Computed values

Cu₂Ni₃Sn₂ (No. 12) by r2SCAN → distance from copper to the closest atom in its first coordination shell 2.393 Å, longest center-to-vertex distance in the Cu coordination polyhedron 2.773 Å
Ag5Cu3 (P2/m) by r2SCAN → distance from copper to the closest atom in its first coordination shell 2.487 Å, longest center-to-vertex distance in the Cu coordination polyhedron 3.103 Å
AgCu₂Al (No. 6) by r2SCAN → distance from copper to the closest atom in its first coordination shell 2.531 Å, longest center-to-vertex distance in the Cu coordination polyhedron 2.782 Å
Ag9Cu (C2/m) by r2SCAN → distance from copper to the closest atom in its first coordination shell 2.771 Å, longest center-to-vertex distance in the Cu coordination polyhedron 2.916 Å